When Sc3Y2N5 (I4/mmm) is calculated with PET-OMAD-S (machine-learned potential) (remark: without LO-TO splitting), the highest zone-center phonon frequency is 654 cm-1.
We ran optB88-vdW on HfZrSSe3 (No. 156) and found that its volume is 24.8 Å³/atom.
When Be4I5Br3 (No. 1) (-1.5% equibiaxial strain in (001), other strain components zero) is calculated with PET-MAD-S 1.6+D3(BJ) (machine-learned potential), the energy relative to the unstrained cell is 1.184 meV/atom and the mean in-plane stress, positive in tension is -0.410 GPa.
We ran PET-OMAD-S (machine-learned potential) on Y2GeSiO7 (No. 12) (uniaxially strained by -3% along [100], zero transverse strain) and found that its energy relative to the unstrained cell is 8.543 meV/atom and its uniaxial stress, positive in tension is -6.881 GPa.